Simulation summary

ZrO2 (P42/nmc), interstitial Ar, with the pure elements as reservoirs; r²SCAN with HSE06 band edges (remark: a lower state may be missing; not checked against measurements); formation energy with the Fermi level at midgap 7.45 eV; energetically most favorable charge state, Fermi level halfway between VBM and CBM 0.00 e